DFT results

[r2SCAN] PtCeBa2O6 in Fm-3m: mean Bader effective charge Q_B of Ba = 1.59 e, mean Bader effective charge Q_B of Ce = 2.27 e, mean Bader effective charge Q_B of Pt = 1.63 e, mean Bader effective charge Q_B of O = -1.18 e
[r2SCAN] HfMnSr2Se5 in Cmc21: AFM–PM transition temperature T_N = 32 K, mean-field ordering temperature = 179 K, Weiss constant θ = -184 K, magnon bandwidth W = 19 meV, maximum magnon velocity = 12 km/s
[r2SCAN] BaMgInSn2 in I-4m2: absolute value of eQV_zz/h at the magnesium nucleus = 2.14 MHz, max. NQR freq. (Mg) = 0.642 MHz, main component V_zz of the EFG tensor at In = 1.29 ×10²¹ V/m², η of the EFG at In = 0.00, absolute value of eQV_zz/h at the indium nucleus = 24.1 MHz, max. NQR freq. (In) = 4.02 MHz
[r2SCAN] Al2YbGe2 in P-3m1: Yb 5d orbital occupancy per atom = 1.8, occupied Yb 5d band center relative to the Fermi level = -4.21 eV, Yb 4f orbital occupancy per atom = 13.8, occupied Yb 4f band center relative to the Fermi level = -0.27 eV, Al 3p orbital occupancy per atom = 1.8, occupied Al 3p band center relative to the Fermi level = -4.83 eV
[r2SCAN+U] Li2VOF4 in Cc: V atomic magnetic moment μ(V) = 0.74 Bohr magnetons, O atomic magnetic moment μ(O) = -0.10 Bohr magnetons
[r2SCAN] CoPt4Cu in P4/mmm: D(E_F) = 0.75 per eV per atom
[r2SCAN+rVV10 shifted to the HSE06 gap] Cd(CH4N2S)2(SCN)2·2H2O in P-1: direct absorption onset at α = 1 μm⁻¹ = 4.86 eV, calculated optical absorption onset relative to E_g = 0.13 eV, direct absorption onset at α = 10 μm⁻¹ = 5.25 eV, α_dir(589 nm) = 0.00 per μm, limiting efficiency of a 0.5-micrometre-thick solar cell based on the direct absorption spectrum = 0.0 %
[r2SCAN] Rh6ScSrB4 in Pmmm: minimum rhodium–boron bond distance d_min = 2.16 angstrom, shortest Sc–Sc bond length = 2.91 angstrom, shortest Sr–Sr bond length = 2.91 angstrom